First-principles data

HfSi5N8 (space group #6), on the lattice of GeSi5N8 by DFT (PBE) => mean NN distance 1.729 angstrom, average Hf-site bond length (4 nearest neighbors) 1.946 angstrom
SnSe, sheet by DFT (PBE) => mean NN distance 2.861 angstrom, thickness excluding van der Waals radii 2.480 angstrom, lattice constant a 5.157 angstrom, average Se-site bond length (4 nearest neighbors) 2.861 angstrom